DFT results

[PBEsol] GaN (wurtzite), Sc content 16.7% of cation sites, (0001) thin film, in-plane biaxial strain -3%, one Ga40Sc8N48 quasirandom supercell, homogeneous ferroelectric switching along the path through the planar h-BN-like configuration (remark: not checked against measurements): energy barrier to polarisation reversal, ΔEb = 570.2 meV per formula unit, energy of the switched state referenced to the as-built state, dopants staying on the same sites = 0.6 meV per formula unit
[DD-PBE0] interstitial H in amorphous Ga-Zn oxide (Ga:Zn = 5:1), mean over sites (remark: a learned potential made the glass; not checked against measurements): lowest single-step proton hopping barrier between O atoms, charge state +1 = 0.73 eV, lowest single-jump barrier, M–H → M′–H, charge -1 = 0.81 eV, minimum barrier for a single hop converting M–H to hydroxyl, q = -1 = 1.37 eV